Compound; Symmetry; System; Theory; Remark; Result; measured
H3Se2; P1; at 2 GPa; TASK; -; hole eff. mass (directional harmonic avg.) 1.133 m_e; -
open-framework Si (Si24); -; [001] axis strained uniaxially by +0.8%; LDA; -; hole eff. mass (directional harmonic avg.) 0.294 m_e; unstrained Si (diamond, Fd-3m): hole mass 0.52 m_e (300 K)
In3Ga4AlN8; Pm, monoclinic; -; r2SCAN; -; "hole eff. mass (directional harmonic avg.) 0.406 m_e; median energy of optical transitions 6.964 eV"; -
chalcopyrite-type CuPN2; -; +1.6% equibiaxial strain in (100); GLLB-SC; doubtful; hole eff. mass (directional harmonic avg.) 1.756 m_e; -
ordered Cs1.5Rb0.5Se; I-42d, tetragonal; -; r2SCAN; doubtful; hole eff. mass (directional harmonic avg.) 2.629 m_e; -
MgMoN2; P63/mmc; +1% uniaxial strain along [11-20]; LDA; -; "hole eff. mass (directional harmonic avg.) 0.390 m_e; ΔE vs. the undeformed cell 1.455 meV atom⁻¹; applied uniaxial stress (σ > 0 for tension) 5.194 GPa"; -
C56H62Ge2; P-1, triclinic; -; SCAN+rVV10; -; hole eff. mass (directional harmonic avg.) 0.833 m_e; -
Al2Sn2O7; C2/c, monoclinic; -; mBEEF; doubtful; hole eff. mass (directional harmonic avg.) 1.797 m_e; -